formula  symmetry  functional  result
orthorhombic Ir6MnW5  Immm, no. 71  r²SCAN  resistivity times mean free path along worst axis 22.7 ×10⁻¹⁶ Ω m²
triclinic MgK2Si3O8  P1, no. 1  r²SCAN  nearest neighbours (Si–O) 1.57 Å; nearest neighbours (Mg–O) 1.93 Å; nearest neighbours (K–O) 2.63 Å